{"formula": "tetragonal PdCo3", "sg": "I4/mmm, #139", "case": "Cu on the Co site (CuCo) (site 2 of 2), Cu doping level: 16.7%", "xc": "vdW-DF2", "electronic DOS in a window of about ±0.4 eV centered on the Fermi energy [states/eV per atom]": 1.050, "spin polarization around the Fermi energy [%]": -73.00, "net spin magnetic moment per cell [Bohr magnetons]": 9.332, "maximum local spin moment [Bohr magnetons]": 1.804}
{"formula": "tetragonal Ni2LiP2", "sg": "I4/mmm, #139", "case": "neutral missing Ni atom (VNi), cell size N_atoms = 25", "xc": "HSE06", "electronic DOS in a window of about ±0.4 eV centered on the Fermi energy [states/eV per atom]": 0.371}